DFT results

ordered Mg0.5Zn0.5SnO3 in R3
functional: PBE+D3(BJ)
volume per atom: 11.8 Å³ per atom

Cs2SnBr6 in Fm-3m
functional: rVV10
volume per atom: 35.1 Å³ per atom

PtCo7Ge7Si in Cm, -3% equibiaxial strain in (010), other strain components zero
functional: r2SCAN+rVV10
theoretical bandgap: 0.00 eV

Mn2CoNi in Pmmm, (001) biaxial strain, ε = -1.5%
functional: PET-OMat-S (machine-learned potential)
volume per atom: 10.4 Å³ per atom